An ordered substitutional alloy with Sc occupying 1/16 of the Ru sites in Ru (space group P6_3/mmc, no. 194) (neutral Ru15Sc supercell, space group P-6m2, uniaxial tension along [0001], all other stress components relaxed) was studied in DFT (PBEsol) (remark: not checked against measurements; earlier instabilities weren't tested; the pure host has one before its peak), where its theoretical tensile strength, taken at the first true-stress peak equals 33.9 GPa, its engineering tensile strain at peak stress equals 13.6 % and its Δσ_ideal/σ_ideal(pure host) equals -28.8 %.